DFT results

1. WMoO₆ (#6): LDA (remark: doubtful) mean electron mass 0.66 electron masses
2. Al₂B₃P₅(010) surface (#8), slab thickness = 3.4 Å: LDA (remark: doubtful: it includes the strain energy of another functional's geometry) surface energy 1.0 J/m²
3. SnSiO₄ (#20), chlorine on the oxygen site (site 2 of 2), Cl doping level: 12.5%: GGA-PBEsol lattice constant a 7.651 Å, lattice constant b 7.494 Å, lattice constant c 8.269 Å, mean distance from the doped site to its nearest neighbour 2.088 Å, change in volume per atom 19.64 %
4. InSbSeTe2 (R3m), sheet, 1 layer: LDA cleavage energy 0.4 J/m²
5. Cs2SrPbF6 (Fm-3m): r2SCAN+rVV10 mean electron mass 0.94 electron masses
6. HfMoN₂ (#187): GGA-PBEsol lattice constant a 2.927 Å, lattice constant c 5.769 Å, density 11.73 g/cm³, mean distance to the nearest neighbour 2.189 Å, shortest distance between two atoms 2.155 Å
7. WMo₃C₄ (#44): MACE-MPA-0 (machine-learned potential) (remark: without LO-TO splitting) top optical phonon 621 cm⁻¹
8. ScInGa₂Al₄O₁₂ (#6): MACE-MPA-0 (machine-learned potential) volume 11 Å³ per atom